DFT results

r²SCAN run on low-density amorphous InGaZnO₄ (5.53 g/cm³), Ga atom (bonded to 5 O; 2.61 Å from the defect) at interstitial H (charge +1; as a hydroxyl; nearest metals Zn at 2.4 Å, Ga at 2.6 Å, Ga at 2.6 Å, In at 3.1 Å and Zn at 3.2 Å) (remark: such values missed their lab check; a learned potential made the glass) finished: nuclear quadrupole coupling constant C_Q of ⁷¹Ga = 16.8 MHz, electric field gradient asymmetry parameter = 0.80